Computed values

Calculations on Hf3ZrSe7Te (Cm) with PBE+D3(BJ) yield a mean spacing of neighbouring layers of 6.175 angstrom.
Calculations on a neutral Si vacancy (site 1 of 2) in Sn3GeSi2N8 (Pm) (28-atom cell, from the pure elements) with GGA-PBEsol yield a ΔEf of 10.32 eV.
Measurements on LaLuO3 (perovskite, Pnma) find an optical gap of 5.6 eV. Calculations on LaLuO3 (P3m1) with HSE06 hybrid DFT yield a calculated width of the largest electronic gap close to EF of 5.648 eV and a calculated occupied-unoccupied gap of 5.648 eV.
Calculations on InGaS3 (Cm) with GGA-PBE yield a cell parameter a of 12.96 angstrom, a b lattice parameter of 3.848 angstrom, a length of lattice vector c of 5.609 angstrom, a ρ_calc of 3.695 g/cm3, an average nearest-neighbor distance of 2.328 angstrom and a conventional unit-cell parameter β of 115.6 deg.
With PW91, we obtain for a (0 0 1)-oriented PdSi surface (P4/nmm) (10.1 Å thick film) (remark: doubtful: it includes the strain energy of another functional's geometry) a γ_surf of 0.91 J m⁻².
Calculations on a (10-10)-oriented Sr2MgH6 surface (P-3m1) (9.4 Å thick film) with GGA-PBEsol yield a calculated direct gap Eg,dir of 1.535 eV.
Calculations on TiVGeSi3 (C2) with GGA-PBE yield a minimum interatomic distance of 2.512 angstrom.
With rVV10, we obtain for CoPd2Ni (Cmmm) a density of states within about 0.4 eV of the Fermi energy of 1.308 states/eV per atom, a spin polarisation of the electronic states near the Fermi level of -65.32 % and a highest spin magnetic moment among all atomic sites of 1.917 μB.
Calculations on a neutral vanadium antisite on the magnesium site (site 1 of 2) in Mg2GaVP4 (I-4) (32-atom simulation cell) with GGA-PBEsol yield a net spin magnetic moment per cell of 2.926 μB and a highest spin magnetic moment among all atomic sites of 1.382 μB.
Calculations on W3MoS6Se2 (Cm) with HSE06@PBE yield a calculated width of the largest electronic gap close to EF of 1.270 eV and a calculated occupied-unoccupied gap of 1.270 eV.
Calculations on a slab cut parallel to the (001) plane of Al2Si2O7 (thickness t ≈ 9 Å (ordered-cell indices)) with GGA-PBEsol yield a calculated direct gap Eg,dir of 4.810 eV.
With RPBE, we obtain for MgY2 (R32) a density of states within about 0.4 eV of the Fermi energy of 1.300 states/eV per atom.
Calculations on a two-dimensional structure of SnZrO4 with r2SCAN meta-GGA yield an ionisation energy of 8.38 eV.
With GGA-PBEsol, we obtain for a two-dimensional structure of TaNbSe2S2I4 an electron affinity χ of 3.71 eV.
With LAK, we obtain for a neutral molybdenum vacancy (V_Mo) in TaMoN2 (P-3m1) (36-atom host supercell, chemical potentials taken from the elemental phases) (remark: doubtful: it includes the strain energy of another functional's geometry) a ΔEf of -0.26 eV.
With DFT-LDA, we obtain for a neutral W vacancy in NbWSe2Te2 (P-6m2) (24-atom cell) a density of states within about 0.4 eV of the Fermi energy of 0.640 states/eV per atom.
With PBE+D3, we obtain for the (001) surface of Al4GeO8 (C2/m) (22.8 Å film) an electron affinity χ of 4.48 eV.
With GGA-PBE, we obtain for a (11-20)-oriented CoAg surface (P-6m2) (5.3 Å thick film) a density of states within about 0.2 eV of the Fermi energy of 1.035 states/eV per atom, a spin polarisation of the electronic states near the Fermi level of -64.10 % and a highest spin magnetic moment among all atomic sites of 1.815 μB.
Calculations on a germanium-on-boron substitution (Ge_B) in GaAl2BP4 (Pmm2) (site fraction 1/4) with PBEsol+D3 yield a calculated width of the largest electronic gap close to EF of 0.683 eV and a calculated occupied-unoccupied gap of 0.000 eV.
With r2SCAN meta-GGA, we obtain for an arsenic-on-phosphorus substitution (As_P) in TaPO5 (C2/c) (site fraction 1/4) (remark: doubtful) a substitution energy of 4.25 eV.
Calculations on CdCuAl4O8 (F-43m) with MACE-MPA-0 (machine-learned potential) yield a bulk elastic modulus of 168 GPa.
With PBE+D3(BJ), we obtain for Bi substituting for Te in Sn2S3Te (P3m1) (1 in 4) a density of states within about 0.4 eV of the Fermi energy of 0.288 states/eV per atom.
Calculations on a gallium-on-tin substitution (Ga_Sn) in SnSbPS6 (R3) (site fraction 1/4) with PBE+D3(BJ) (remark: doubtful) yield a net spin magnetic moment per cell of 0.184 μB and a highest spin magnetic moment among all atomic sites of 0.009 μB.
Calculations on a neutral oxygen vacancy (V_O) in BiAsO4 (I4_1/a) (24-atom simulation cell) with GGA-PBEsol yield an average outward movement of the atoms coordinating the defect site of -0.197 angstrom and a maximum host-atom displacement of 0.226 angstrom.